Simulation summary

crystal & space group & method & result \\
\hline
Cu3 Ga3 Rh1 & P6$_3$/m & r²SCAN & orbital-resolved DOS at E$_F$ for Rh 4d (eV⁻¹ per Rh atom) 0.65; orbital-resolved DOS at E$_F$ for Cu 3d (eV⁻¹ per Cu atom) 0.13; orbital-resolved DOS at E$_F$ for Ga 4s (eV⁻¹ per Ga atom) 0.068; orbital-resolved DOS at E$_F$ for Ga 4p (eV⁻¹ per Ga atom) 0.30 \\
Cd1 Cl6 Cs1 Y1 & P312 & r²SCAN+rVV10 shifted to the HSE06 gap & long-wavelength index of refraction 1.65; optical dielectric constant 2.72; refractive index at a wavelength of 589 nm 1.67; long-wavelength birefringence 0.007; optical birefringence at 589 nm 0.008; Abbe value 40 \\
B2 C1 Ce1 Rh2 & I4/mmm & r²SCAN & d(log moment)/d(log volume) 3.36; bulk modulus 205 GPa \\
LaNi2Al & Pmmn & r²SCAN & lightness in the CIE L*a*b* color space 79; a* coordinate in CIELAB color space 3; CIELAB b* 3; C* 4 \\